gaseous SiH2FCl⁻, doublet, anion of: chlorofluorosilane by ωB97X-D3(BJ) (remark: the ion is at best metastable) => Hirshfeld ρs(F) 0.09, Hirshfeld ρs(Cl) 0.16
surface reaction CCCCC_ads → CCCC_ads + C_ads at the Al/Sc-terminated (111) surface of Al3Sc by harmonic transition-state theory on optB88-vdW//rev-vdW-DF2 (remark: the same calculation in rev-vdW-DF2 missed its lab check on barriers; an adsorbed atom has sunk below the surface) => log10 of the backward rate constant in site⁻¹ s⁻¹ at 300 °C and unit coverages -0.5
YRh3 [P6_3/mmc, #194], at the r2SCAN equilibrium geometry by PBEsol + Boltzmann transport with a constant mean free path (remark: not checked against measurements) => [ρ(B) − ρ(0)]/ρ(0) (orbital, B ⊥ J, mean of three axes, Bλ = 100 T nm) 3.9 %, [ρ(B) − ρ(0)]/ρ(0) (orbital, B ⊥ J, mean of three axes, Bλ = 1000 T nm) 68 %, orbital Δρ∥/ρ0 averaged over three axes at Bℓ = 100 T·nm 1.5 %, orbital Δρ∥/ρ0 averaged over three axes at Bℓ = 1000 T·nm 17 %
SiH2F2(ads) → SiH2F(ads) + F(ads) on Si-terminated PtSi(011) (axes b < a < c) by r2SCAN+rVV10//rev-vdW-DF2 (remark: the same calculation in rev-vdW-DF2 missed its lab check) => activation energy from the adsorbed reactant 0.59 eV, transition-state energy relative to the gas-phase reactant 0.31 eV
fcc Cu(111) / 6 atomic planes of Ta-terminated anti-CdI2-type Ta2N(0001) / fcc Cu(111) junction, stack listed bottom to top, 13:9:13 surface unit cells, maximum strain 0.8%, twist between close-packed rows of successive crystals 14° then 14°, leads aligned by LAK + Landauer transport (remark: the same calculation in r2SCAN missed its lab check on sharp joins of pure metals; an idealized interface) => RA product 1.87 fΩ m², mean electron reflection probability 67.6 %, G/A (Landauer) 0.3615 ×10¹⁵ S/m²
a-In-Ga-Zn-O (In:Ga:Zn = 10:1:1) containing an H_i defect, 177-atom supercell, sample 5 by DD-PBE0 + transition-state theory with r2SCAN prefactors (remark: a learned potential made the glass; the activation energy is too high, to judge by measurements) => activation energy for defect diffusion (charge +1, 100–400 °C) 1.33 eV, base-10 logarithm of the diffusivity prefactor D0 in cm²/s in the +1 charge state, 100–400 °C -1.2
isolated slab with 4 metal-atom layers built from bulk ferroelectric Pca21 Hf0.5Zr0.5O2 in the (101) orientation, P ∥ c, alternating Hf/Zr planes, 1 × (OH⁻ on the P+ face, H⁺ on the P− face) adsorbed per 37 Å² by r2SCAN+rVV10 (remark: not checked against measurements) => percentage change from bulk in the separation of cation layers 1 and 2 (labelled from the positively polarised face) -12.2 %, percentage change from bulk in the separation of cation layers 2 and 3 (labelled from the positively polarised face) 8.7 %, percentage change from bulk in the separation of cation layers 3 and 4 (labelled from the positively polarised face) -14.0 %
α-quartz SiO2(0001) slab at a geminal hydroxyl coverage of 9.7 OH/nm², etch step (*O)SiF3 + MeOH(g) → *OH + SiF3(OCH3)(g) (MeOH breaking the last Si-O back bond; once the site has reacted with 1 HF), 1.44 nm² supercell by transition-state theory on r2SCAN+rVV10 (remark: this method missed its lab check on barriers) => log10 of the reaction rate per free site in s⁻¹ from the gas phase at 1 Torr and 25 °C -7.9, log10 of the reaction rate per free site in s⁻¹ from the gas phase at 1 Torr and 250 °C -4.3, log10 of the reaction rate per free site in s⁻¹ from the gas phase at 1 Torr and 600 °C -2.2, log10(k/s⁻¹) for barrier crossing from the adsorbed state at 25 °C -5.4, log10(k/s⁻¹) for barrier crossing from the adsorbed state at 250 °C 2.8, log10(k/s⁻¹) for barrier crossing from the adsorbed state at 600 °C 7.2
β-Ga2O3 (C2/m) with Sn on 2.5% of the Ga sites (9.5×10²⁰ cm⁻³), periodic array of neutral dopants, site beside 6 O, at the undoped r2SCAN lattice, no spin-orbit coupling by LAK on r2SCAN geometries (remark: not checked against measurements) => doping-induced valence band edge shift (aligned at the host cores) -0.038 eV, Bloch spectral weight of the VB edge 97 %, VBM weight on Sn 0.0 %, EC(doped) − EC(undoped) with the host cores aligned -0.087 eV, retained spectral weight at the conduction band minimum (CBM) 99 %, tin character of the conduction band edge 3.3 %
wurtzite-type Zn0.67Mg0.33O with strontium substituted on 4.17% of the cation sites, stress-free, Zn30Mg16Sr2O48 SQS supercell, one configuration by hybrid DFT (HSE06) (remark: not checked against measurements) => open-circuit LA velocity along c, vL^D 6.65 km s⁻¹
ferroelectric LiTaO3 [R3c], W on Li's site, in the growth that favours it most, with chemical potentials relative to the elements of 0 eV for W and -2.28 eV for Li by r2SCAN with HSE06 band edges (remark: not checked against measurements) => formation energy at the VBM for charge state +4 -12.70 eV, formation energy at the VBM for charge state +3 -9.22 eV, formation energy at the VBM for charge state +2 -5.53 eV, formation energy at the VBM for charge state +1 -1.35 eV, formation energy at the VBM for charge state 0 3.03 eV, formation energy at the VBM for charge state -1 7.39 eV
gaseous difluorocarbene (CF2), C atom (bonded to 2 F), molecule in isolation by PBEsol ΔSCF on r2SCAN+rVV10 geometries => C 1s core-electron binding energy (CEBE) relative to vacuum after calibration to a single measured line 298.12 eV, carbon 1s core-electron binding energy shift (ΔCEBE) from C bonded to 4 H in gaseous CH4 7.28 eV
gas-phase dissociative electron attachment e⁻ + Rh(OMe)2 → Rh(OMe)⁻ + OCH3 by r2SCAN-D4//ωB97X-D3(BJ) (remark: not checked against measurements; a ground state's spin is unsure) => thermochemical threshold at 0 K 2.13 eV
rock salt Zn0.67Mg0.33O with Sr on 8.33% of the cation sites, stress-free, one quasi-random Zn28Mg16Sr4O48 cell by r2SCAN+rVV10 => cell volume per cation 20.24 Å³
H3PO4-assisted hydrolysis of the Si–O bond in the SiO2 cluster model Si(OSiH3)2Cl-OSiH3 in aqueous solution, explicit solvation by 3 further H2O, 1 mol dm⁻³ etchant, by an associative mechanism by ωB97M-V/C-PCM//B3LYP-D4 (remark: this method missed its lab check) => G(reactant complex) − G(separated reactants) at 25 °C 42.2 kJ/mol, Gibbs free energy of the first transition state (Si-O bond formation) relative to the separated reactants at 25 °C 54.8 kJ/mol, Gibbs free energy of the second transition state (H transfer) relative to the separated reactants at 25 °C 91.0 kJ/mol, ΔG(separated reactants → adduct Int2) at 25 °C 62.9 kJ/mol, Int3 adduct free energy vs. free reactants (25 °C) 55.8 kJ/mol, ΔGPC relative to isolated reactants (T = 25 °C) 51.9 kJ/mol
interstitial O2 in low-density a-InGaZnO4 (5.24 g/cm³), at the edge of a void, where it stays an S = 1 O2 molecule at net charge 0, neither O attached to a metal atom by HISS (remark: a learned potential made the glass; not checked against measurements, and a related check on crystals missed; one site in one model; includes a lasting rearrangement of the glass) => E_CBM - E(−2/0) 1.12 eV, E_CBM - E(−1/0) 0.88 eV, E_CBM - E(−2/−1) 1.36 eV
MgCp2 adsorbed on bare W(110), molecularly adsorbed at 0.88 per nm² by r2SCAN+rVV10 (remark: partly dissociated, with a bond stretched by over 18%) => Bader net charge on the adsorbed molecule or its fragments -0.96 e, change in work function on adsorption (ΔΦ) -1.44 eV
amorphous In-Ga-Zn oxide (In:Ga:Zn = 4:1:1), Zn atom (bonded to 4 O; 2.68 Å from the defect) at interstitial H (charge -1; as a hydroxyl; nearest metals Ga at 2.5 Å, Zn at 2.7 Å, In at 2.7 Å, Zn at 3.1 Å and In at 3.2 Å) by DFT (r2SCAN) (remark: such values missed their lab check; a learned potential made the glass; it may ionize in a larger cell; metals trap two of the electrons, and in HSE06 such forms are almost never as stable as charge +1) => electric quadrupole interaction constant C_Q(⁶⁷Zn) -28.7 MHz, quadrupolar asymmetry parameter ηQ 0.42
Cu [Fm-3m, #225], interstitial H paired with Ta substituting for Cu, supercell with 108 lattice sites by RPBE on rescaled r2SCAN geometries (remark: not checked against measurements; only an order of magnitude, with no vibrational entropy) => log₁₀ Keq for the pairing reaction X + Y ⇌ XY at 100 °C (dilute limit, concentrations normalized per host atom) 2.4, log₁₀ Keq for the pairing reaction X + Y ⇌ XY at 400 °C (dilute limit, concentrations normalized per host atom) 2.0
MoP [P-6m2], r2SCAN structure by DFT (PBEsol) => specific Sharvin conductance, (0001) plane 0.754 ×10¹⁵ S/m², specific Sharvin conductance, (10-10) plane 0.612 ×10¹⁵ S/m², specific Sharvin conductance, (11-20) plane 0.620 ×10¹⁵ S/m², specific Sharvin conductance, (10-11) plane 0.701 ×10¹⁵ S/m²
bare Pt(111), MoCl5 adsorbed on a full inhibitor layer of 3-hexyne (bound by hexyne → C6H9* + ½ H2; 3.0 per nm²), less one molecule per cell,, 1.67 nm² cell by transition-state theory on rev-vdW-DF2//r2SCAN+rVV10 (remark: not checked against measurements; with estimated vibrations) => molecular desorption activation energy from the local Arrhenius slope at 400 °C 1.45 eV, log10 k_des (k_des in s⁻¹) for desorption of the intact molecule at 250 °C 4.2, log10 k_des (k_des in s⁻¹) for desorption of the intact molecule at 400 °C 7.3, log10 k_des (k_des in s⁻¹) for desorption of the intact molecule at 550 °C 9.3
gas-phase reaction ReCp(CO)2(PEt3) → ReCp(CO)2 + PEt3 by a collision-limit estimate on ωB97M(2)//PBE0-D3(BJ) (remark: not checked against measurements) => maximum possible log10 k∞ at 200 °C, k∞ in s⁻¹ -14.7, maximum possible log10 k∞ at 300 °C, k∞ in s⁻¹ -8.6, maximum possible log10 k∞ at 400 °C, k∞ in s⁻¹ -4.3
wurtzite GaN with Sc on 41.7% of the cation sites, with the dopants filling whole columns along c, stress-free, Ga28Sc20N48 cell, lowest unconstrained path found for polarization reversal in 48 formula units by DFT (PBEsol) (remark: not checked against measurements) => energy barrier for polarization reversal 77.8 meV per formula unit
the gas-phase reaction Sr(iPr-amd)2 → Sr(iPr-amd) + iPr-amd, iPr-amd: N,N'-diisopropylacetamidinato by a collision-limit estimate on ωB97M-V//PBE0-D3(BJ) (remark: not checked against measurements) => maximum possible log10 k∞ at 200 °C, k∞ in s⁻¹ -24.5, maximum possible log10 k∞ at 300 °C, k∞ in s⁻¹ -16.6, maximum possible log10 k∞ at 400 °C, k∞ in s⁻¹ -11.0
SiH2F* dissociation into SiH2* and F* on the Si-terminated C49-TiSi2(021) surface (a < c < b) by optB88-vdW//rev-vdW-DF2 (remark: not checked against measurements) => reaction energy at infinite separation of the adsorbed species 0.15 eV
the aqueous cleavage of the Si-H bond of SiH(SiH3)2-H (a cluster model of silicon) by HF2⁻, 2 further explicit waters, etchant at 1 mol/L, associative path by ωB97M-V/SMD//B3LYP-D4 (remark: this method missed its lab check) => gas-phase electronic contribution to the activation free energy at 25 °C -24.5 kJ/mol, solvation contribution to the Gibbs free energy of activation (implicit solvent, 25 °C) 54.4 kJ/mol, vibrational zero-point term in the activation Gibbs energy at T = 25 °C 0.3 kJ/mol, thermal contribution to the activation enthalpy (excluding zero-point energy) at 25 °C 2.5 kJ/mol, −TΔS‡ at 25 °C 43.9 kJ/mol
*MoO2Cl2 → *MoO2Cl + *Cl on Mo(321) predosed with oxygen to 10.8 atoms nm⁻², 1.11 nm² surface supercell by harmonic transition-state theory on r2SCAN+rVV10//rev-vdW-DF2 (remark: the same calculation in rev-vdW-DF2 missed its lab check on clean surfaces' barriers; the layer rearranges into a higher form than its reference, and a lower one may exist; may be too fast, as any rise to the separated fragments isn't counted; further bonds break past the saddle) => log10 of the reactive sticking probability at 300 °C, assuming no blocking by the layer 0.0
MgO [Fm-3m, #225], Hf_Mg center, q = +2, defect density 1×10²⁰ cm⁻³, without phonon-carrier scattering by r2SCAN + T-matrix and Boltzmann transport (remark: this method missed its lab check on dopants that give free carriers) => phonon thermal conductivity at 300 K with the defect's mass mismatch but unchanged force constants 42.0 W m⁻¹ K⁻¹
C2 on Ru(10-11) by RPBE//rev-vdW-DF2 (remark: the same calculation in rev-vdW-DF2 missed its lab check) => formation energy w.r.t. CH4(g) + H2(g) 3.27 eV
beta-Si3N4, Si_i center, q = -2 by DFT (r2SCAN) (remark: such values missed their lab check) => initial-state N 1s core-level shift ΔEB with respect to the perfect crystal for the atom at 2.2 Å from the defect centre -1.02 eV, initial-state N 1s core-level shift ΔEB with respect to the perfect crystal for the atom at 2.5 Å from the defect centre -0.56 eV, N 1s BE(defective) − BE(pristine), initial state only, 2-atom mean for the lower-valued of 2 kinds of site at 2.9 Å from the defect centre -1.92 eV, initial-state ΔEB(N 1s) w.r.t. perfect crystal (avg. of 2 atoms at r = 2.9 Å from defect center, higher-valued of 2 site types at this r) -0.84 eV, initial-state N 1s core-level shift ΔEB with respect to the perfect crystal for the atom at 3.0 Å from the defect centre -0.77 eV, initial-state N 1s core-level binding-energy shift relative to the perfect crystal, averaged over 2 atoms 3.3 Å from the defect center -0.68 eV
cyclo[C(CH2CH3)(SiCl3)CHCHCHCH] on Si-terminated IrSi(011) (axes b < a < c) by r2SCAN+rVV10//rev-vdW-DF2 (remark: the same calculation in rev-vdW-DF2 missed its lab check on binding energies) => adsorption free energy in the harmonic approximation at 200 °C and 10 Pa -0.66 eV, adsorption free energy in the harmonic approximation at 300 °C and 10 Pa -0.33 eV, adsorption free energy in the harmonic approximation at 400 °C and 10 Pa -0.01 eV
[B(H3SiO4)(OH)2](aq), trigonal planar, singlet, ligand bound by 1 O, protonated at O ×3; ligand, in any protonation state: silicate by B3LYP-D4/C-PCM with no outer waters => bond distance d(O–H) for the H with the most positive atomic charge 0.969 Å, E_ZPE 213.3 kJ/mol, number of atoms directly bonded to the boron atom 3